BiSbSTe₂ (Cm) by LAK (remark: doubtful: it includes the strain energy of another functional's geometry) => formation energy 0.16 eV per atom
Ta₂GaC (R3̄m) by r2SCAN-L => formation energy -0.44 eV per atom
Ag₂NiSnS₄ (I4̄) by PET-OMat-S (machine-learned potential) => formation energy -0.23 eV per atom
CO2 (P42/mnm) by HSE06+D3(BJ) => formation energy -1.31 eV per atom
Cu5PdNi2 (I4/mmm) by DFT (PBEsol) => formation energy -0.02 eV per atom
Fr2CuBr5 (P4/mmm) by DFT (PBEsol) => formation energy -1.11 eV per atom
La₄ZnAg₅ (Amm2) by r2SCAN+SOC => formation energy -0.29 eV per atom
Ti₄MoSi₃ (Cmmm) by PET-OMAD-S (machine-learned potential) => formation energy -0.60 eV per atom
Ag2CuAu3 (P3m1) by DFT (PBEsol) => formation energy 0.01 eV per atom
BaLaFeNbO6 (I-4) by DFT (PBEsol) => formation energy -2.75 eV per atom
ZrV₂C₂ (Immm) by rev-vdW-DF2 (remark: doubtful: it includes the strain energy of another functional's geometry) => formation energy -0.72 eV per atom
AgHg₂LaBi₂ (P3̄m1) by vdW-DF-C09 => formation energy -0.47 eV per atom
Zr₃TaGa₂ (P3̄m1) by DFT (PBEsol) => formation energy -0.42 eV per atom
Nb₂AlSn₃ (Fdd2) by r2SCAN+rVV10 (remark: doubtful: it includes the strain energy of another functional's geometry) => formation energy -0.08 eV per atom
Cu₅Zn₄Pb (P4/mmm) by PET-OMAD-S (machine-learned potential) => formation energy 0.01 eV per atom
MgTaVO6 (Cm) by AM05 (remark: doubtful: it includes the strain energy of another functional's geometry) => formation energy -2.56 eV per atom
Sc₂CoGa (P4/mmm) by DFT (r2SCAN) => formation energy -0.55 eV per atom
PbSnZnTe₃ (I4mm) by DFT (PBEsol) => formation energy -0.21 eV per atom
Sc5Al3 (I4/mcm) by DFT (r2SCAN) => formation energy -0.39 eV per atom
Cr2Os (Fd-3m) by OFR2 => formation energy 0.02 eV per atom
Y₂BiO₂ (I4/mmm) by DFT (r2SCAN) => formation energy -2.99 eV per atom
Mo₃Se₂Te₄ (P3m1) by SCAN (remark: doubtful: it includes the strain energy of another functional's geometry) => formation energy -0.38 eV per atom
Mn2CuCoSe4 (P-42m) by DFT (PBEsol) (remark: doubtful) => formation energy -0.24 eV per atom
AgCdSeF (P4/nmm) by hybrid DFT (HSE06) (remark: doubtful: it includes the strain energy of another functional's geometry) => formation energy -0.97 eV per atom
Ni₅PbGe (P4/mmm) by DFT (PBEsol) => formation energy -0.04 eV per atom
ordered Mg₀.₅Zn₀.₅S (Cc) by DFT (r2SCAN) => formation energy -1.31 eV per atom
Cs₂TlAlCl₆ (P4/mmm) by DFT (r2SCAN) => formation energy -1.68 eV per atom
BaSrP₂F₁₀ (Imm2) by PET-MAD-S 1.6+D3(BJ) (machine-learned potential) => formation energy -3.10 eV per atom
TiRuPd2Si5 (P3m1) by MS2 (remark: doubtful: it includes the strain energy of another functional's geometry) => formation energy -0.19 eV per atom
Ru₃PtPdNi₇ (Fmmm) by DFT (r2SCAN) => formation energy 0.19 eV per atom
antimony pentachloride (SbCl₅) (P6₃/mmc) by DFT (r2SCAN) (remark: doubtful: it includes the strain energy of another functional's geometry) => formation energy -0.83 eV per atom
Cu₂ZnSiS₂Se₂ (Fmm2) by MACE-MPA-0 (machine-learned potential) => formation energy -0.47 eV per atom